DFT results

1. single tin adatom at an A-type step, with its square microfacet, on Ag(111): transition-state theory on PBEsol with r2SCAN+rVV10's prefactor (remark: the same calculation in r2SCAN+rVV10 missed its lab check on barriers) k_edge per path for hopping along the step foot (T = 25 °C) 6.1e+06 s⁻¹, k_edge per path for hopping along the step foot (T = 100 °C) 7.9e+07 s⁻¹, k_edge per path for hopping along the step foot (T = 250 °C) 1.5e+09 s⁻¹, k_edge per path for hopping along the step foot (T = 400 °C) 7.5e+09 s⁻¹
2. a single Mo adatom at an A step (with a square microfacet) of Zn(0001): transition-state theory on r2SCAN+rVV10 (remark: this method missed its lab check on barriers; the adatom is metastable, as it's lower once it enters or rearranges the surface; the adatom is partly embedded, or the surface buckles under it; probably depends on the cell's size; functionals disagree on its spin; the prefactor is assumed, and may be tenfold off) k_edge per path for hopping along the step foot (T = 25 °C) 46000 s⁻¹, k_edge per path for hopping along the step foot (T = 100 °C) 2.5e+06 s⁻¹, k_edge per path for hopping along the step foot (T = 250 °C) 2.5e+08 s⁻¹, k_edge per path for hopping along the step foot (T = 400 °C) 3.5e+09 s⁻¹
3. individual Zr adatom at the Hf(0001) B-step with triangular microfacets: transition-state theory on r2SCAN+rVV10 with PBEsol's prefactor (remark: this method missed its lab check on barriers; the slab's magnetism may be an artefact) k_edge per path for hopping along the step foot (T = 25 °C) 4.5e+10 s⁻¹
4. single platinum adatom at an A-type step, with its square microfacet, on Cu(111): transition-state theory on PBEsol with r2SCAN+rVV10's prefactor (remark: the same calculation in r2SCAN+rVV10 missed its lab check on barriers; the adatom is metastable, as it's lower once it enters or rearranges the surface) k_edge per path for hopping along the step foot (T = 25 °C) 3100 s⁻¹, k_edge per path for hopping along the step foot (T = 100 °C) 190000 s⁻¹, k_edge per path for hopping along the step foot (T = 250 °C) 2.1e+07 s⁻¹, k_edge per path for hopping along the step foot (T = 400 °C) 2.9e+08 s⁻¹